{"compound": "InGaZnO4 in the amorphous phase", "system": "Zn atom (neighbours O at 1.90, 1.96 and 1.98 Å; nearest metal Zn at 3.14 Å; 2.8 Å from the defect) at interstitial H (charge +1; as a hydroxyl; nearest metals Zn at 2.3 Å, Ga at 2.4 Å, Zn at 2.8 Å, In at 3.0 Å and Ga at 3.1 Å)", "method": "HSE06 ΔSCF on r2SCAN geometries", "remark": "not checked against measurements; a learned potential made the glass; the structure isn't a minimum in HSE06; includes a lasting rearrangement of the glass; without the cell's charged background, about 0.2 eV higher per unit of positive charge", "Zn 2p chemical shift in binding energy, referenced to the average of all Zn sites in the defect-free film [eV]": 0.71}